Calculated properties

| Compound | System | Method | Remark | Result |
|---|---|---|---|---|
| amorphous HfO2 with 6.7 OH per nm² | reaction O-H* + HfCp(NMe2)3 → O-Hf(C5H5)(NMe2)2* + HNMe2 (HfCp(NMe2)3 = (cyclopentadienyl)tris(dimethylamido)hafnium) at a full inhibitor layer of butylamine (bound by BuNH2 + OH* → C4H10N* + H2O; 4.2 per nm²), less one molecule per cell,, 1.19 nm² cell | r2SCAN+rVV10 | a surface atom is drawn up, over an unknown barrier; one patch of a glass that a learned potential made | Bader charge of the reacting H atom at the transition state 0.59 e; Bader charge of the reacting Hf atom at the transition state 2.42 e; Bader charge of the reacting N atom at the transition state -1.19 e |
| a-Si3N4 with 4.3 NH2/nm² and 4.3 NH/nm² | reaction N-H* + HfCp(NMe2)3 → N-Hf(C5H5)(NMe2)2* + HNMe2 (HfCp(NMe2)3 = (cyclopentadienyl)tris(dimethylamido)hafnium) at a full inhibitor layer of benzotriazole (bound by benzotriazole + NH2* → C6H4N3* + NH3; 3.4 per nm²), less one molecule per cell,, 1.16 nm² cell | r2SCAN+rVV10 | one patch of a glass that a learned potential made; the slab has a lower form | Bader charge of the reacting H atom at the transition state 0.45 e; Bader charge of the reacting Hf atom at the transition state 2.36 e |
| amorphous SiO2 with 4.1 OH/nm² | reaction O-H* + AlMe2(OiPr) → O-AlMe2* + iPrOH (AlMe2(OiPr) = isopropoxodimethylaluminium) at a full inhibitor layer of (dimethylamino)trimethylsilane (bound by SiMe3(NMe2) + H* → SiC3H9* + C2H7N; 2.8 per nm²), 1.45 nm² cell | r2SCAN+rVV10 | one patch of a glass that a learned potential made; the slab has a lower form | Bader charge of the reacting H atom at the transition state 0.63 e; Bader charge of the reacting Al atom at the transition state 2.48 e |